* Al on the Ni sublattice at the coincidence-matched interface of Si-terminated NiSi2(111) and N-terminated TiN(111), 1 solute per 0.88 nm², 7:12 surface unit cell match, twist angle 10.9°, TiN strain -2.8% and -2.8%: GGA-PBEsol (remark: not checked against measurements; an idealized interface, with no sites tried inside the TiN) energy of the solute at its most stable segregation site minus that on a substitutional site in bulk NiSi2 -1.97 eV
* substitutional P on the Si site at the NiSi2(111)/3C-SiC(111) coincidence interface (both sides Si-terminated), solute replacing the most open Si atom, one per 1.13 nm², 9:13 surface-cell coincidence, 13.9° rotation, strain on SiC 2.9% and 2.9%: r²SCAN (remark: not checked against measurements; an idealized interface, with no sites tried inside the SiC) segregation energy relative to a substitutional site in bulk NiSi2 (negative = favorable segregation) -0.80 eV
* Ru_Ni substitution at the CSL Σ5 (310)[001] symmetric tilt boundary in CaF2-structured NiSi2, Ni substitutional site, 2.7 Å off the boundary plane, 1 solute/0.92 nm²: r²SCAN (remark: not checked against measurements) segregation energy relative to a substitutional site in bulk NiSi2 (negative = favorable segregation) 0.55 eV
* B substituting for Si at the metastable form of the coincidence interface of Si-terminated NiSi2(111) with O-terminated α-quartz SiO2(0001), one solute atom per 0.88 nm², matched at 7:4 surface cells, rotated by 19.1°, SiO2 strained by 2.4% and 2.4%: GGA-PBEsol (remark: not checked against measurements; an idealized interface, with no sites tried inside the SiO2; the partner has distorted; the clean interface may be only metastable) energy of the solute at its most stable segregation site minus that on a substitutional site in bulk NiSi2 -1.21 eV